With MVS, we obtain for V_P^{0} (next to 4 Al) in GaAl2P3 in #186 (36-atom host supercell) a total spin magnetic moment of the cell of 1.016 Bohr magnetons and a maximum spin magnetic moment on a single atom of 0.076 Bohr magnetons.